DFT results

[r2SCAN0] wurtzite MgTe, -1.5% uniaxial strain along [11-20]: theoretical bandgap energy = 4.37 eV; vs expt.: unstrained MgTe (β, wurtzite, P63mc): band gap = 3.49 eV (direct)
[HSE06] MgSe3SiTeTl2 (space group Cm, #8): theoretical bandgap energy = 1.01 eV
[r²SCAN] HgZn3S2Se2 (space group Pmm2): average electron effective mass = 0.12 m0
[LDA] In2Ge (space group Fm-3m): volume = 24.9 A^3/atom
[PET-OMat-S (machine-learned potential)] Cu5Pd2Pt7W2 (space group I-42m, #121): volume = 14.5 A^3/atom
[BLYP] Al2GeRu12 (space group I4/m, #87) (remark: doubtful: it includes the strain energy of another functional's geometry): E_form = 0.02 eV per atom
[r2SCAN+rVV10] CSi (space group P63/mmc, #194): E_form = 0.20 eV per atom; vs expt.: CSi (cubic, F-43m): formation enthalpy = -66.9 kJ/mol, or -0.347 eV/atom (298 K)
[MACE-MPA-0 (machine-learned potential)] Ba2Sb2O7 (space group C2/m): polycrystalline shear modulus in the Voigt-Reuss-Hill approximation = 22.36 GPa, polycrystalline Young's modulus (Hill) = 60.30 GPa, Poisson's ratio (Hill) = 0.348, polycrystalline longitudinal sound velocity = 4.590 km/s, polycrystalline transverse sound velocity = 2.213 km/s, Debye characteristic temperature from elastic data = 269.2 K
[PBEsol] NZr6 (space group P-31m, #162), +0.5% uniaxial strain along [11-20]: volume = 20.0 A^3/atom
[PBEsol] wurtz-stannite Cu2FeS4Si, spins up-down-up-down: magnetic moment = 0.00 μB per atom
[PBEsol] O2SSc6Zr3 (space group C2/m, #12), +4.5% shear strain between [001] and [010]: density of states within about 0.4 eV of the Fermi energy = 0.953 states/eV per atom, total energy per atom referenced to zero strain = 4.470 meV atom⁻¹, shearing stress (τ) = 1.744 GPa
[PBEsol] Ba2Li4S5SeSn2Te2 (space group Cm, #8): calculated density = 4.194 g/cm³, average distance from each atom to its closest neighbor = 2.568 Å, unit-cell parameter a = 10.25 Å, cell length b = 9.578 Å, cell parameter along the c axis = 8.344 Å, conventional unit-cell parameter β = 90.65 deg